Q: What does r²SCAN+D4 give for rhombohedral PrIrCl (R-3m, No. 166)?
A: The volume is 26.0 Å^3/atom.